Calculated properties

Formula, System, Method, Remark, "E(+1/-1) − Ev, m-HfO₂ [eV]"
La on Hf's site near the interface of monoclinic HfO2(001) on amorphous SiO2, "0.9 Å into monoclinic HfO₂ from interface 2, site bonded to 7 O", DFT (r2SCAN), one site in one model; involves a charge at which the stack's own anions bond to each other; the same calculation in HSE06 missed its lab check, 0.69